Simulation summary

formula & system & theory & remark & energy of segregation from the corresponding site 4.5 Å deep to this site (negative if favorable) [eV] \\
\hline
substitutional Pd at a top-layer Si site of the Si-terminated IrSi(011) surface & unit cell with b < a < c & r2SCAN+rVV10 on rescaled rev-vdW-DF2 geometries & the same calculation in rev-vdW-DF2 missed its lab check on pure metals; reference state: a whole plane shifted sideways, so it may depend on the slab's size & -1.28 \\